Computed values

Crystal & Symmetry & System & Method & Remark & Result \\
\hline
RbVTe3 & C2221 & - & HSE06 hybrid DFT & without LO-TO splitting & top zone-centre optical mode 316 1/cm \\
ScPt2Zn & I4/mmm, tetragonal & - & SCAN+rVV10 & - & electronic DOS in a window of about ±0.2 eV centered on the Fermi energy 0.270 states/eV per atom; Fermi velocity averaged over the Fermi surface 8.140 10⁵ m/s \\
PdPtAgGa & I4/mmm, tetragonal & under biaxial strain of +2% in the (001) plane & vdW-DF-cx & - & electronic DOS in a window of about ±0.2 eV centered on the Fermi energy 0.308 states/eV per atom \\
GePb2C2Sn & P3m1, trigonal & - & HSE06 hybrid DFT & - & average volume per atom 21.8 Å^3/atom \\